Simulation summary

periclase (MgO), N at the O position adjacent to a missing Mg atom, charge -1, spin 1, about C2v symmetry, nucleus: Mg with 5 O at 2.03 to 2.15 Å and 1 N at 2.19 Å, 2.19 Å from the atom with the most spin, mean of 4 alike by HSE06 (remark: the isotropic part lacks core polarization) → ²⁵Mg A-tensor eigenvalue closest to zero 0.36 MHz, principal value of A(²⁵Mg) with the second-largest magnitude 2.02 MHz, largest-magnitude ²⁵Mg A-tensor eigenvalue 2.04 MHz
beta-Ga₂O₃, Fe at the Ga position adjacent to Mg at the Ga position, charge +1, spin 3/2, on the Ga site with 6 O at a mean 2.00 Å and the Ga site with 6 O at a mean 2.00 Å, about C1 symmetry, nucleus: Mg with 6 O at 1.97 to 2.20 Å, part of the defect, 3.08 Å from the atom with the most spin by HSE06 (remark: the ground state is unsure; the isotropic part lacks core polarization) → ²⁵Mg A-tensor eigenvalue closest to zero -0.40 MHz, principal value of A(²⁵Mg) with the second-largest magnitude -0.40 MHz, largest-magnitude ²⁵Mg A-tensor eigenvalue -1.13 MHz